Computed values

Q: What does LDA give for Sc$_{2}$Gd$_{2}$O [P4/mmm, no. 123] (under 8 GPa pressure)?
A: The electronic DOS in a window of about ±0.2 eV centered on the Fermi energy is 0.907 states/eV per atom, the spin polarisation of the electronic states near the Fermi level is -12.79 % and the maximum local spin moment is 6.905 μB.

Task: estimate the r²SCAN result for SnLa$_{2}$SrO$_{6}$ [R3, no. 146].
Answer: formation energy per atom -3.1 eV/atom

Q: What does r²SCAN give for Mg4PbSiO8 [P3m1]?
A: The lowest photon energy hν with α ≥ 10 μm⁻¹ is 3.161 eV, the reflectivity at 589 nm is 11.00 %, the n(589 nm) is 1.992, the extinction coefficient at 589 nm is 0.000, the n(193 nm) is 1.924 and the extinction coefficient at 193 nm is 0.120.

Q: What does PBE0 give for LiCoCl3 [Cmc21] (spins ferromagnetic)?
A: The maximum local spin moment is 2.541 μB.

Task: estimate the MACE-MPA-0 (machine-learned potential) result for SnZnMn$_{6}$ [Pm, no. 6] (remark: doubtful).
Answer: Voigt–Reuss–Hill shear modulus 48.67 GPa, Young's modulus (Voigt–Reuss–Hill average) 122.1 GPa, VRH Poisson's ratio 0.255, polycrystalline longitudinal sound velocity 4.295 km/s, transverse sound velocity v$_{t}$ of the polycrystalline aggregate 2.465 km/s and Debye temperature derived from elastic moduli 343.9 K

Task: estimate the SevenNet-0 (machine-learned potential) result for Y$_{3}$C$_{2}$ [R-3m, no. 166].
Answer: formation energy per atom -0.4 eV/atom

Task: estimate the vdW-DF2 result for BaPbRuGe2 [I4mm].
Answer: electronic DOS in a window of about ±0.2 eV centered on the Fermi energy 0.789 states/eV per atom

Q: What does r²SCAN give for Ca2Cu6P5 [I4/mmm] (-1.6% biaxial strain in the (001) plane)?
A: The length of lattice vector a is 3.927 Å, the c-axis length is 24.80 Å, the density ρ is 5.350 g/cm3, the average nearest-neighbor distance is 2.422 Å, the min. P–1NN distance is 2.251 Å and the longest center-to-vertex distance in the P coordination polyhedron is 2.373 Å.
In the lab, unstrained Ca2Cu6P5 (I4/mmm) shows a = 4.015, c = 24.657 Å.

Task: estimate the r2SCAN-L result for ZrTa2Ti3Ge2Si [Amm2] (remark: doubtful: it includes the strain energy of another functional's geometry).
Answer: formation energy per atom -0.6 eV/atom

Q: What does r²SCAN give for Ag$_{3}$NiBa$_{2}$Si$_{2}$ [P3m1, no. 156] (in the unit cell of Ba$_{2}$NiCu$_{3}$Si$_{2}$)?
A: The bulk modulus B$_{0}$ is 100 GPa.

Task: estimate the rev-vdW-DF2 result for VHf$_{2}$S$_{2}$Se$_{4}$ [Cm, no. 8] ((001) plane strained biaxially by +2%, remaining dimensions unchanged).
Answer: magnetic moment per atom 0.1 μB per atom

Task: estimate the MACE-MPA-0 (machine-learned potential) result for ZnMgAsH [R-3m, no. 166].
Answer: atomic volume 16 Å³/atom